First-principles data

We ran DFT (r2SCAN) on Hf3CuSi3 (C2/m) and found that its states at the Fermi level is 0.33 per eV per atom.

We ran r²SCAN shifted to the HSE06 gap on Ba5Y8Zn4O21 (I4/m) and found that its refractive index at long wavelengths is 1.97, its electronic permittivity is 3.89, its refractive index at 589 nm is 2.01, its birefringence at long wavelengths is 0.011, its birefringence at 589 nm is 0.012 and its Abbe number is 42.

We ran r²SCAN+rVV10 on La<sub>4</sub>GeAsTe<sub>2</sub> (No. 10) and found that its states at Fermi level with spin-orbit coupling is 0.30 per eV per atom.

When Sc<sub>2</sub>Se<sub>5</sub>O<sub>13</sub> (No. 2) is calculated with r²SCAN+rVV10, the formation energy is -1.62 eV per atom.

We ran DFT (r2SCAN) on Hf<sub>2</sub>AlN MAX phase and found that its colour CIELAB (L*) is 74, its colour CIELAB (a*) is 3, its colour CIELAB (b*) is -7 and its colour CIELAB (C*) is 8.

When Ca<sub>2</sub>La<sub>3</sub>Sb<sub>3</sub> (No. 193) is calculated with r²SCAN+rVV10 (remark: metallic, and in good metals electrons carry most of the heat), the bulk over shear modulus is 1.73, the longitudinal sound speed is 4.01 km/s, the transverse sound speed is 2.29 km/s, the mean sound speed is 2.54 km/s, the Debye temperature is 239 K and the minimum lattice thermal conductivity is 0.48 W/(m K).

When Y<sub>4</sub>CoCu<sub>3</sub> (No. 25) is calculated with DFT (r2SCAN), the plasma frequency is 3.11 eV, the rms Fermi velocity is 3.40 ×10⁵ m/s, the resistivity times mean free path is 19.1 ×10⁻¹⁶ Ω m², the lowest plasma frequency is 2.21 eV, the highest plasma frequency is 3.59 eV and the resistivity times mean free path along best axis is 14.1 ×10⁻¹⁶ Ω m².

We ran DFT (r2SCAN) on Ca<sub>5</sub>Cu<sub>2</sub>Rh<sub>2</sub>O<sub>12</sub> (No. 1) and found that its bulk modulus is 98 GPa.

We ran DFT (r2SCAN) on Sc<sub>4</sub>MgZn<sub>3</sub> (No. 123) and found that its shear modulus is 42.0 GPa, its Young's modulus is 105 GPa, its Poisson ratio is 0.25, its density is 4.21 g/cm³, its hydrostatic bulk modulus is 69.0 GPa and its universal anisotropy index is 1.8.

We ran DFT (r2SCAN) on Co<sub>3</sub>Ni<sub>2</sub>Pt<sub>2</sub> (No. 12) and found that its states at Fermi level with spin-orbit coupling is 0.88 per eV per atom and its cohesive energy with spin-orbit coupling is 4.84 eV/atom.

When Ti<sub>2</sub>MnCu (No. 123) is calculated with DFT (r2SCAN), the unscreened plasma energy of free electrons is 4.47 eV, the least unscreened plasma energy over polarisations is 4.24 eV, the lowest plasmon is 15.32 eV, the sunlight absorbed by an opaque piece is 45 %, the daylight through a 10 nm film is 19 % and the width of hyperbolic range is 0.00 eV.

When CaGe (No. 63) is calculated with DFT (r2SCAN), the states at the Fermi level is 0.39 per eV per atom.

We ran r²SCAN+rVV10 on Tl<sub>2</sub>PbNb<sub>2</sub>O<sub>7</sub> (No. 12) and found that its field gradient Vzz (Tl) is -10.3 ×10²¹ V/m², its field gradient's asymmetry (Tl) is 0.50, its field gradient Vzz (Pb) is 4.40 ×10²¹ V/m², its field gradient's asymmetry (Pb) is 0.12, its field gradient Vzz (Nb) is -7.28 ×10²¹ V/m² and its field gradient's asymmetry (Nb) is 0.20.

When Zr<sub>3</sub>Mo (No. 123) is calculated with DFT (r2SCAN), the colour CIELAB (L*) is 78, the colour CIELAB (a*) is 2, the colour CIELAB (b*) is 4 and the colour CIELAB (C*) is 4.

When ScIr<sub>2</sub>Ga<sub>2</sub> (No. 127) is calculated with DFT (r2SCAN), the formation energy is -0.68 eV per atom.

We ran DFT (r2SCAN) on ThZn<sub>4</sub> (No. 139) and found that its wavelength (dip in reflectance) is 600 nm and its reflectance (dip in reflectance) is 55 %.